{"formula": "Ti5WPt4", "sg": "P4/mmm", "xc": "AM05", "density of states within about 0.2 eV of the Fermi energy [states/eV per atom]": 1.068}